* W(110) (clean surface), reaction [C2H3O2]* + Hf(OiPr)4 → OiPr* + [C2H3O2]Hf(OiPr)3* (Hf(OiPr)4 = tetraisopropoxohafnium) at a full inhibitor layer of acetic acid (bound by AcOH → C2H3O2* + ½ H2; 7.4 per nm²), 10 Pa gas pressure, 1.48 nm² cell: transition-state theory on rev-vdW-DF2//r2SCAN+rVV10 (remark: not checked against measurements; from a constrained structure, not a true saddle; the final products' energy is unknown; with estimated vibrations) log10 of the net rate per site in s⁻¹, ignoring competing reactions (150 °C) -85.2, log10 of the net rate per site in s⁻¹, ignoring competing reactions (250 °C) -70.0, log10 of the net rate per site in s⁻¹, ignoring competing reactions (350 °C) -59.7
* amorphous SiO<sub>2</sub> with 4.1 OH/nm², reaction O-[C5H13O2Si]* + Ru(EtCp)2 → O-Ru(EtCp)* + [C5H13O2Si]EtCp (Ru(EtCp)2 = bis(ethylcyclopentadienyl)ruthenium) at a full inhibitor layer of trimethoxy(propyl)silane (bound by Si(nPr)(OMe)3 + H* → SiC5H13O2* + CH4O; 2.8 per nm²), less one molecule per cell,, 10 Pa gas pressure, 1.45 nm² cell: transition-state theory on optB88-vdW//r2SCAN+rVV10 (remark: not checked against measurements; from a constrained structure, not a true saddle; one patch of a glass that a learned potential made; the final products' energy is unknown; the slab has a lower form; with estimated vibrations) log10 of the net rate per site in s⁻¹, ignoring competing reactions (150 °C) -52.2, log10 of the net rate per site in s⁻¹, ignoring competing reactions (250 °C) -42.8, log10 of the net rate per site in s⁻¹, ignoring competing reactions (350 °C) -36.5
* amorphous Si<sub>3</sub>N<sub>4</sub>, surface groups: 4.3 NH<sub>2</sub>/nm² + 4.3 NH/nm², reaction [CHO2]* + HfCl4 → Cl* + [CHO2]HfCl3 at a full inhibitor layer of HCOOH (bound by HCOOH + NH2* → CHO2* + NH3; 4.3 per nm²), less one molecule per cell,, 10 Pa gas pressure, 1.16 nm² cell: transition-state theory on ωB97M-V//r2SCAN+rVV10 (remark: not checked against measurements; an unconfirmed saddle; its edge-sharing tetrahedra may be unusually reactive; one patch of a glass that a learned potential made; the slab has a lower form; with estimated vibrations) log10 of the net rate per site in s⁻¹, ignoring competing reactions (150 °C) -5.2, log10 of the net rate per site in s⁻¹, ignoring competing reactions (250 °C) -0.6, log10 of the net rate per site in s⁻¹, ignoring competing reactions (350 °C) 2.0
* Mo(110) (clean surface), reaction SiH2(NEt2)2 → C8H21N2Si* + H* (by C-H scission; SiH2(NEt2)2 = bis(diethylamino)silane) at a full inhibitor layer of butanethiol (bound by BuSH → C4H9S* + ½ H2; 5.9 per nm²), less one molecule per cell,, 10 Pa gas pressure, 1.54 nm² cell: transition-state theory on r2SCAN+rVV10 (remark: not checked against measurements; an unconfirmed saddle; assumes that the H is carried off; with estimated vibrations) log10 of the net rate per site in s⁻¹, ignoring competing reactions (150 °C) -14.7, log10 of the net rate per site in s⁻¹, ignoring competing reactions (250 °C) -12.5, log10 of the net rate per site in s⁻¹, ignoring competing reactions (350 °C) -11.0
* clean TiN(100), reaction MoO2Cl2 → MoO2Cl* + Cl* at a full inhibitor layer of HCOOH (bound by HCOOH → CHO2* + ½ H2; 5.6 per nm²), less one molecule per cell,, 10 Pa gas pressure, 1.78 nm² cell: transition-state theory on r2SCAN+rVV10 (remark: not checked against measurements; from a constrained structure, not a true saddle; the product can fall back, so it assumes a further step that takes 1 s; with estimated vibrations) log10 of the net rate per site in s⁻¹, ignoring competing reactions (250 °C) -1.1, log10 of the net rate per site in s⁻¹, ignoring competing reactions (400 °C) -0.6, log10 of the net rate per site in s⁻¹, ignoring competing reactions (550 °C) -1.0
* Ru(0001) (clean surface), reaction [C2F3O2]* + Hf(NMe2)4 → NMe2* + [C2F3O2]Hf(NMe2)3* (Hf(NMe2)4 = tetrakis(dimethylamido)hafnium) at a full inhibitor layer of CF3COOH (bound by CF3COOH → C2O2F3* + ½ H2; 6.3 per nm²), less one molecule per cell,, 10 Pa gas pressure, 1.57 nm² cell: transition-state theory on rev-vdW-DF2//r2SCAN+rVV10 (remark: not checked against measurements; from a constrained structure, not a true saddle; the adsorbed precursor is ionized, so this holds only at about one per cell; with estimated vibrations) log10 of the net rate per site in s⁻¹, ignoring competing reactions (150 °C) -20.7, log10 of the net rate per site in s⁻¹, ignoring competing reactions (250 °C) -18.0, log10 of the net rate per site in s⁻¹, ignoring competing reactions (350 °C) -16.2
* Cu<sub>2</sub>O(100) with 5.6×10¹⁴ cm⁻² bridging OH (copper native oxide model), reaction Ru(EtCp)2 → C14H17Ru* + H* (by C-H scission, and then H2O leaves to the gas, taking the surface's OH with it; Ru(EtCp)2 = bis(ethylcyclopentadienyl)ruthenium), 10 Pa gas pressure, 1.43 nm² cell: transition-state theory on HSE06-D3(BJ)//r2SCAN+rVV10 (remark: r2SCAN+rVV10 missed its lab check on sticking probabilities; an upper limit) log10 of the net rate per site in s⁻¹, ignoring competing reactions (150 °C) -5.3, log10 of the net rate per site in s⁻¹, ignoring competing reactions (250 °C) -4.0, log10 of the net rate per site in s⁻¹, ignoring competing reactions (350 °C) -3.4, log10 of the net rate per site in s⁻¹, ignoring competing reactions (450 °C) -3.0
* amorphous Al<sub>2</sub>O<sub>3</sub> with 7.2 OH/nm², reaction SiH4 → SiH3* + H*, 10 Pa gas pressure, 1.11 nm² cell: transition-state theory on ωB97M-V//r2SCAN+rVV10 (remark: r2SCAN+rVV10 missed its lab check on sticking probabilities; includes a surface proton's move; one patch of a glass that a learned potential made; the product can fall back, so it assumes a further step that takes 1 s; the slab has a lower form; with estimated vibrations) log10 of the net rate per site in s⁻¹, ignoring competing reactions (150 °C) -15.8, log10 of the net rate per site in s⁻¹, ignoring competing reactions (250 °C) -15.4, log10 of the net rate per site in s⁻¹, ignoring competing reactions (350 °C) -15.2, log10 of the net rate per site in s⁻¹, ignoring competing reactions (450 °C) -15.0
* Cu(111) (clean surface), reaction MoO2Cl2 → MoO2Cl* + Cl* at a full inhibitor layer of ethanol (bound by EtOH → C2H5O* + ½ H2; 4.7 per nm²), 10 Pa gas pressure, 1.48 nm² cell: transition-state theory on optB88-vdW//r2SCAN+rVV10 (remark: not checked against measurements; the product can fall back, so it assumes a further step that takes 1 s; with estimated vibrations) log10 of the net rate per site in s⁻¹, ignoring competing reactions (250 °C) 2.0, log10 of the net rate per site in s⁻¹, ignoring competing reactions (400 °C) -0.3, log10 of the net rate per site in s⁻¹, ignoring competing reactions (550 °C) -2.5
* amorphous HfO2 with 6.7 OH per nm², reaction [C4H4N]* + HfCp(NMe2)3 → NMe2* + [C4H4N]Hf(C5H5)(NMe2)2 (HfCp(NMe2)3 = (cyclopentadienyl)tris(dimethylamido)hafnium) at a full inhibitor layer of pyrrole (bound by pyrrole + OH* → C4H4N* + H2O; 3.3 per nm²), less one molecule per cell,, 1.19 nm² cell, gas at 10 Pa: transition-state theory on HSE06-D3(BJ)//r2SCAN+rVV10 (remark: not checked against measurements; from a constrained structure, not a true saddle; one patch of a glass that a learned potential made; with estimated vibrations) log10 of the net rate per site in s⁻¹, ignoring competing reactions (150 °C) -5.8, log10 of the net rate per site in s⁻¹, ignoring competing reactions (250 °C) -3.5, log10 of the net rate per site in s⁻¹, ignoring competing reactions (350 °C) -3.7